Calculated properties

HSEsol predicts that K3CeP2S8 (space group P21/c) has a theoretical band gap of 3.45 eV.

HSE06 gives Y₄GaInN₆ (space group C2/m) a theoretical band gap of 2.20 eV.

PBEsol gives MgYNi₂ (space group P6₃/mmc) a theoretical band gap of 0.00 eV.

LDA gives CdHg₂ZnTe₄ (space group I4̄) a theoretical band gap of 0.00 eV.